DFT results

pseudomorphic Ru/Nb(110), coverage of 1 monolayer by r2SCAN+rVV10 -> electron work function 4.42 eV, d_min(first layer–Nb_sub) 2.54 Å, QTAIM (Bader) charge per atom of the first layer -0.53 e, surface-layer spin moment per atom, magnitude, from Hirshfeld analysis 0.84 μ_B, first moment of the top layer's d-projected DOS relative to EF -1.21 eV